[PBE+D3(BJ)] SbI3ClF7 (space group No. 1): energy of mixing from SbI3Cl8 and SbI3F8 in the P-1 structure = 15.01 meV/atom